Computed values

r2SCAN meta-GGA predicts that an O atom (bonded to 1 In, 1 Ga and 1 Zn; 3.16 Å from the defect) at an O vacancy (charge 0; the missing O was bonded to 2 In and 1 Ga; nearest metals In at 1.3 Å, In at 1.9 Å, Ga at 2.6 Å, Zn at 3.1 Å and In at 3.9 Å) in amorphous phase of In-Ga-Zn-O with 4:1:1 cation stoichiometry (remark: not checked against measurements; a learned potential made the glass; with the core hole its sign may differ) has an initial-state O 1s binding-energy shift (relative to its element's mean in the defect-free film) of -0.19 eV and an initial-state O 1s binding-energy shift (relative to the same atom without the defect) of 0.02 eV.

r2SCAN meta-GGA predicts that an O atom (bonded to 2 In and 1 Zn; to 2 In and 2 Zn without the defect; 2.23 Å from the defect) at an O vacancy holding two H (charge +2; as one H on metal and a hydroxyl; the missing O was bonded to 1 In and 2 Zn; nearest metals Zn at 1.9 Å, Zn at 2.0 Å, In at 2.2 Å, Zn at 2.7 Å and Zn at 3.1 Å) in amorphous phase of In-Ga-Zn-O with 5:1:6 cation stoichiometry (remark: not checked against measurements; a learned potential made the glass; without the cell's charged background, about 0.2 eV higher per unit of positive charge; with the core hole its sign may differ) has an initial-state O 1s binding-energy shift (relative to its element's mean in the defect-free film) of -0.31 eV and an initial-state O 1s binding-energy shift (relative to the same atom without the defect) of -0.10 eV.